Computed values

vacuum-separated ZrO2 (100) slab containing 2 cation planes and constructed from the non-centrosymmetric orthorhombic structure (space group Pca2_1), clean slab with relaxed in-plane lattice vectors, areas from the initial (as-cut) cell, polar axis along [001] by PBEsol on r²SCAN+rVV10 geometries (remark: not checked against measurements) → bulk energy difference ΔE, parent phase minus monoclinic (P21/c) phase 52.3 meV per cation
a free-standing (110) film of 2 cation layers cut from non-polar orthorhombic (Pbcn) Hf0.5Zr0.5O2, indexed on a 5.0 × 5.7 × 5.2 Å cell, Hf and Zr in alternate planes, bare by HSE06 on r²SCAN+rVV10 geometries (remark: not checked against measurements) → bulk energy difference ΔE, parent phase minus monoclinic (P21/c) phase 84.5 meV per cation
t-HfO2 (101) slab in vacuum (P42/nmc, 5 cation layers), orientation given for a 3.6 × 3.6 × 5.2 Å bulk cell, 1 × 2 nitrogen atoms replacing 1 × 3 oxygen atoms per 45 Å² cell on each face by LDA on r²SCAN+rVV10 geometries (remark: not checked against measurements) → bulk energy difference ΔE, parent phase minus monoclinic (P21/c) phase 114.6 meV per cation